Pt(111), with a quarter layer of O in fcc hollows (2×2), etch step *Pt + *OH + HF(g) → *Pt-F + H2O(g) (HF turning OH into H2O; once the site has reacted with 1 HF), 1.07 nm² cell
functional: r²SCAN+rVV10
remark: its electronic state is in doubt
Pt-F separation at the saddle point (bond formed in the reaction): 2.39 Å
O-H separation at the saddle point (bond formed in the reaction): 1.41 Å
F-H separation at the saddle point (bond broken in the reaction): 1.00 Å
O-Pt interatomic distance at the saddle point, shorter of two bonds the reaction breaks: 2.04 Å
O-Pt distance at the transition state, a bond that the reaction breaks, longer of two: 2.52 Å
ν_imag of the transition state (lower bound): 145 cm-1